DFT results

crystal & space group & system & method & result \\
\hline
ZrSnS3 & Pnma & holes & HSE06+SOC & S at carrier concentration 1e+18 cm⁻³ and T = 900 K 641 uV/K; S at carrier concentration 1e+19 cm⁻³ and T = 900 K 444 uV/K; S at carrier concentration 1e+20 cm⁻³ and T = 900 K 250 uV/K; S at carrier concentration 1e+21 cm⁻³ and T = 900 K 83 uV/K \\
triclinic ZnIn$_2$Se$_3$S & P1, No. 1 & - & r2SCAN+SOC & intrinsic conductivity normalised by the scattering time τ along the axis of highest σ at 900 K 0.00047 ×10¹⁸ per Ω m s; intrinsic conductivity per relaxation time σ/τ at 900 K along the second most conductive axis 0.00043 ×10¹⁸ per Ω m s; undoped σ/τ along the least conducting axis at 900 K 0.00033 ×10¹⁸ per Ω m s \\
tetragonal LaIr$_2$Ge$_2$ & P4/nmm, No. 129 & - & DFT (r2SCAN) & average second-order on-site IFC of La atoms 95 N/m; average second-order on-site IFC of Ir atoms 174 N/m; average second-order on-site IFC of Ge atoms 167 N/m \\
rhombohedral Ba$_3$LaIrO$_6$ & R$\bar{3}$c, No. 167 & - & DFT (r2SCAN) & ω$_{max}$ 533 1/cm; ω$_{LO}$,max at Γ 533 1/cm; first moment of the normalized phonon density of states 248 1/cm; Debye temperature Θ$_D$ based on the mean phonon frequency ⟨ω⟩ 476 K; max. phononic bandgap width 0 1/cm; phonon zero-point energy E$_{ZP}$ 46.1 meV per atom \\